When a Cl atom (bonded to Mo) of intact adsorbed MoO2Cl2 on clean (101) face of TiO₂ in the anatase structure (0.86 nm⁻² coverage) is calculated with r²SCAN on r²SCAN+rVV10 geometries (remark: partly dissociated, with a bond stretched by over 18%), the ground-state q_Bader(Cl) is -0.45 e, the Bader charge on Cl in the core-hole state, including the charge of the hole is 0.14 e and the increase in the adsorbate's Bader electron population with the core hole (an overestimate of the charge transfer) is 0.27. When CH₃CO(ads) on NiSi(111) with Ni/Si termination is calculated with rev-vdW-DF2 (remark: this method missed its lab check), the reaction energy to form it from the gases CH₄, H₂O and H₂ is 1.01 eV. When the nickel–tungsten neutral-atom pair in isolation (lowest state found, V(r)/(Z_1Z_2e²/4πε_0r)) is calculated with scalar-relativistic r²SCAN (remark: not checked against measurements; lacks spin-orbit coupling, which matters here), the screening function at an interatomic distance of 1 Å is 0.00453, the screening function at an interatomic distance of 1.1 Å is 0.00295, the screening function at an interatomic distance of 1.2 Å is 0.00190, the screening function at an interatomic distance of 1.3 Å is 0.00120, the screening function at an interatomic distance of 1.4 Å is 0.000729 and the screening function at an interatomic distance of 1.5 Å is 0.000417. When copper substituted for silicon at the Σ11 (113)[11̄0] symmetrical tilt grain boundary in fluorite-structured CoSi₂ (one impurity atom per 0.94 nm²) is calculated with PBEsol (remark: not checked against measurements), the E_seg,min (from a substitutional site in bulk CoSi₂, negative if bound) is -1.22 eV. We ran LAK on BaZnSn (space group P6₃/mmc, No. 194) (r²SCAN geometry) and found that its G/A (ballistic) across (0001) is 0.0454 ×10¹⁵ S/m², its G/A (ballistic) across (101̄0) is 0.0810 ×10¹⁵ S/m², its G/A (ballistic) across (112̄0) is 0.0814 ×10¹⁵ S/m² and its G/A (ballistic) across (101̄1) is 0.0776 ×10¹⁵ S/m². When the intermediate in the aqueous cleavage of the Si-O bond of Si(OH)3-OH by HF2⁻ (no further explicit waters, etchant at 1 mol/L, associative path; at this point: adduct) is calculated with ωB97M-V/SMD//B3LYP-D4, the Si-O Wiberg bond order (bond to the leaving group) is 0.69, the IAO-derived charge of the silicon center is 1.91 e, the charge of the departing O atom in the intrinsic atomic orbital basis is -0.94 e and the Wiberg bond index of the newly formed Si–F bond is 0.47. When the reaction SiHSiH3(g) + H* → SiH2(SiH3)* (insertion in a surface bond) at a surface Si atom at a step's edge on H-covered Si(001)-2×1 with unrebonded SB steps (4.73 nm² cell) is calculated with rev-vdW-DF2//r²SCAN+rVV10 (remark: not checked against measurements; a structure isn't fully relaxed), the ΔE_rxn from the separated reactants to the product is -2.37 eV. When polar orthorhombic (Pca21) Hf0.5Zr0.5O2 with Ti on 6.25% of the cation sites ((001) film at +2% biaxial strain, one quasi-random Hf15Zr15Ti2O64 cell) is calculated with HSE06 on r²SCAN+rVV10 geometries (remark: not checked against measurements), the theoretical energy band gap (counting any defect levels) is 4.73 eV.